Compound; System; Functional; Remark; min. C-H bond distance [Å]; Longest C-H bond distance [Å]; Internuclear distance of the carbon-nitrogen bond [Å]; Bond length d(C-C) [Å]; Height z (z = 0 at the top heavy atom of the adsorbate-free surface) [Å]
α-cristobalite SiO2(101) with 4.9 single silanols per nm²; "C atom (in C6H17HfN2O2; bonded to 2 H, N and C; one of 2 alike) of the adsorbed product of the step O-Hf(NEtMe)3* + H2O2 → O-Hf(NEtMe)2(OOH)* + HNEtMe (earlier: Hf(NEtMe)4 binds at O-H and loses NEtMe as HNEtMe), coverage 0.61 per nm²"; r2SCAN+rVV10; the product may have lower forms; 1.09; 1.10; 1.48; 1.52; 3.0